Calculated properties

Task: estimate the r2SCAN result for WMo₃B₄ (space group Imm2, no. 44).
Answer: colour parameter L* 84, a* -3, b* coordinate in CIELAB colour space 8 and metric chroma C*_ab 8

Q: What does r2SCAN+U+rVV10 give for K₄VBr₆ (space group R-3c, no. 167)?
A: The maximum sphere-projected spin moment is 2.61 μB, the splitting between spin-up and spin-down bands averaged over the top 1 eV of filled states is 0.001 eV, the avg. spin splitting (CBM to CBM + 1 eV) is 0.005 eV and the ΔE (lowest non-altermagnetic order minus lowest altermagnetic order) is 0.1 meV per magnetic atom.